With LDA, we obtain for HfMo3N4 (space group Pm-3m) (remark: doubtful: it includes the strain energy of another functional's geometry) a ΔH_f of -0.89 eV per atom.

With PBEsol, we obtain for CsKSe (space group F-43m) a lowest zone-center optical phonon frequency (negative if imaginary) of 85.14 cm-1, a κ_l,avg (300 K) of 0.728 W/(m K), a directionally averaged lattice thermal conductivity at 300 K without isotope scattering of 0.728 W/(m K), a relative permittivity ε_r (electronic contribution, averaged over directions) of 3.530, a directionally averaged long-wavelength refractive index of 1.879 and a double refraction (n_e − n_o) of 0.000.

With r2SCAN, we obtain for beta-silyl rubidium a transverse elastic wave velocity in the polycrystal of 1.879 km/s and a Debye temperature derived from elastic moduli of 235.8 K.

With TM, we obtain for Ta2N (space group P-31m) a DOS near E_F (about ±0.2 eV) of 0.327 states/eV per atom.

With r2SCAN+D3(BJ), we obtain for Y4Se3SCl4 (space group Fmm2) (sheared by +1.5% between the [100] and [001] axes) a calculated min. direct gap of 2.869 eV.

Calculations on Y2RhAgAl4 (space group Amm2) with MS0 yield a volume of 19.1 Å³ per atom.

With PET-MAD-S 1.6 (machine-learned potential), we obtain for InGa2NPAs (space group P1) a volume of 19.1 Å³ per atom.

Calculations on Nb3Mo3Al2 (space group Pmm2) with r2SCAN yield a mass per unit volume of 7.947 g cm⁻³, a ⟨d_NN⟩ of 2.587 Å, a lattice parameter a of 5.061 Å, a lattice constant b of 5.067 Å, a unit-cell edge length c of 5.056 Å and a mean Nb-site bond distance (CN = 14) of 2.943 Å.

With r2SCAN, we obtain for BaB2GeO6 (space group R-3) (under uniaxial strain of +1.5% in the [0001] direction) a lowest zone-center optical phonon frequency (negative if imaginary) of 101.9 cm-1, a relative permittivity ε_r (electronic contribution, averaged over directions) of 3.088, a directionally averaged long-wavelength refractive index of 1.757 and a double refraction (n_e − n_o) of -0.084.

Calculations on ZrTi2B2 (space group I4/mmm) with TM yield a ΔH_f of -0.53 eV per atom.

Calculations on Sc3GaN4 (space group C2/m) (on the lattice of Sc3InN4) with PBEsol yield a calculated VBM–CBM gap of 0.57 eV.

Calculations on MgNi2Al (space group P4/mmm) (under uniaxial strain of +2.25% in the [110] direction) with HSE12s (remark: without LO-TO splitting) yield a highest Γ-point phonon frequency of 324 cm-1.